crystal; symmetry; system; theory; remark; result
rhombohedral LaLuS2; R3m; -; PBEsol; doubtful; ⟨v_F⟩ 4.068 10⁵ m/s
tetragonal ordered Mg0.25Cd0.75; I4/mmm; -; SG4; doubtful; ⟨v_F⟩ 11.66 10⁵ m/s
cubic VWNbRu; F-43m; on the lattice of VWMoRu; LDA; doubtful; ⟨v_F⟩ 3.038 10⁵ m/s
Ni2AuAl; P4/mmm; on the lattice of Ni2AuGa; LDA; -; "⟨v_F⟩ 2.830 10⁵ m/s; highest spin moment of any atom 0.000 Bohr magnetons"
alpha-VIr; Cmmm; -1.5% uniaxial strain along [100], other dimensions held; WC; -; ⟨v_F⟩ 2.815 10⁵ m/s
cubic HfAuMg2; F-43m; -; LDA; doubtful; ⟨v_F⟩ 4.871 10⁵ m/s
tetragonal TaCu2Al; P4/mmm; on the lattice of TaCo2Al; MS2; -; ⟨v_F⟩ 5.964 10⁵ m/s
MoRu; Pm-3m; -; v2-sregTM; -; ⟨v_F⟩ 4.104 10⁵ m/s
orthorhombic Ni2AuCu; Cmmm; -; PBEsol; doubtful; ⟨v_F⟩ 2.440 10⁵ m/s
LaYCu2; P4/mmm; -; optPBE-vdW; doubtful; ⟨v_F⟩ 4.179 10⁵ m/s
TiAu2In; Fm-3m; -; r²SCAN; -; ⟨v_F⟩ 4.370 10⁵ m/s
tetragonal Hf3Ag; P4/mmm; -; LDA; doubtful; ⟨v_F⟩ 2.750 10⁵ m/s
tetragonal PtCd; P4/nmm; -; r²SCAN+SOC; doubtful; ⟨v_F⟩ 6.671 10⁵ m/s
monoclinic ZnSi; P2_1/m; -; LDA; doubtful; ⟨v_F⟩ 7.734 10⁵ m/s
tetragonal FePdPt2; P4/mmm; -; PBEsol; doubtful; "⟨v_F⟩ 2.809 10⁵ m/s; spin polarisation near the Fermi level -44.82 %"
tetragonal AgNi2Ga; P4/mmm; -; optB88-vdW; doubtful; ⟨v_F⟩ 3.559 10⁵ m/s
cubic TiNbAl2; Fm-3m; -; WC+SOC; -; ⟨v_F⟩ 3.276 10⁵ m/s
orthorhombic ordered In0.5Ga0.5Bi; Pmm2; -; TASK; doubtful; ⟨v_F⟩ 10.89 10⁵ m/s
rhombohedral BaCuGe2; R-3m; -; PBEsol; -; "⟨v_F⟩ 6.398 10⁵ m/s; G_H 30.71 GPa; E_VRH 79.11 GPa; single-crystal elastic constant C11 109.9 GPa; single-crystal elastic constant C12 43.85 GPa; single-crystal elastic constant C13 39.97 GPa"
cubic Pt3Cd; Pm-3m; -; PBEsol; doubtful; ⟨v_F⟩ 3.976 10⁵ m/s
cubic ZnRh2In; Fm-3m; on the lattice of LiRh2In; r²SCAN+SOC; doubtful; ⟨v_F⟩ 7.035 10⁵ m/s
InBi; P4/nmm; +2.4% biaxial strain in the (001) plane, other dimensions held; PBEsol; -; "⟨v_F⟩ 6.273 10⁵ m/s; E(ε) − E(0) 10.67 meV/atom; average in-plane stress (σ_xx + σ_yy)/2 (tensile > 0) 2.291 GPa"
TaNb2Al; P4/mmm; -; optB88-vdW; doubtful; ⟨v_F⟩ 3.153 10⁵ m/s
L1₂-ordered Pd3Ag; -; -2.25% biaxial strain in the (001) plane, other dimensions held; LDA; doubtful; ⟨v_F⟩ 3.178 10⁵ m/s
Sr2AgZn; P4/mmm; -; PBEsol; doubtful; ⟨v_F⟩ 4.414 10⁵ m/s
TaPdGe; P-6m2; -; HSE06; doubtful; ⟨v_F⟩ 3.813 10⁵ m/s
tetragonal BaCa2Al; P4/mmm; on the lattice of BaCa2Mg; HISS+SOC; -; ⟨v_F⟩ 3.695 10⁵ m/s
ZrInZn2; P4/mmm; -; HSE06; doubtful; ⟨v_F⟩ 6.854 10⁵ m/s
tetragonal Sc2RuIr; P4/mmm; on the lattice of Sc2RuNi; HSE06; -; ⟨v_F⟩ 8.769 10⁵ m/s
tetragonal AgMgSn; I4mm; on the lattice of AgInSn; WC; doubtful; ⟨v_F⟩ 9.769 10⁵ m/s
tetragonal MoSi2; P4/mmm; on the lattice of MoAl2; r²SCAN; doubtful; ⟨v_F⟩ 7.064 10⁵ m/s
IrPt3; Pm-3m; on the lattice of IrRh3; HSE06; doubtful; ⟨v_F⟩ 4.663 10⁵ m/s